crystal, space group, case, method, net spin moment [μB/atom]
Ba₂TbNbO₆, I4/m, -, HISS, 0.60
Ta₂RuFe₃(101̄0) surface, P6₃/mmc, 8.2 Å thick, r2SCAN, 1.24